{"compound": "amorphous HfO2 with 6.7 F per nm²", "system": "reaction MoCl5 → MoCl4* + Cl* at a full inhibitor layer of butanethiol (bound by BuSH + F* → C4H9S* + HF; 4.2 per nm²), less one molecule per cell,, 1.19 nm² cell", "method": "r²SCAN+rVV10", "remark": "one patch of a glass that a learned potential made; the slab has a lower form", "q_Bader of the reacting Hf atom at the transition state [e]": 2.63, "q_Bader of the reacting F atom at the transition state [e]": -0.75, "q_Bader of the reacting Mo atom at the transition state [e]": 2.04, "q_Bader of the reacting Cl atom at the transition state [e]": -0.58}
{"compound": "bare TiN(100)", "system": "(ethylcyclopentadienyl)(pyrrolyl)ruthenium adsorbed on a full inhibitor layer of aniline (bound by aniline → C6H6N* + ½ H2; 4.5 per nm²), less one molecule per cell,, 1.78 nm² cell", "method": "transition-state theory on optB88-vdW//r²SCAN+rVV10", "remark": "not checked against measurements; with estimated vibrations", "decadic logarithm of the molecular desorption rate constant in s⁻¹ at 150 °C": 10.2, "decadic logarithm of the molecular desorption rate constant in s⁻¹ at 250 °C": 11.7, "decadic logarithm of the molecular desorption rate constant in s⁻¹ at 350 °C": 12.7}